{"formula": "Zr4CSb2As", "case": "thin (11-20)-oriented layer, t ≈ 7 Å, outermost Sb atoms replaced with Sn", "xc": "HSE", "theoretical bandgap [eV]": 0.00}
{"formula": "Cs2Sb2Al2O7", "sg": "P-3m1", "case": "(10-11) surface, film 8.7 angstroms in thickness", "xc": "HISS", "theoretical bandgap [eV]": 3.44}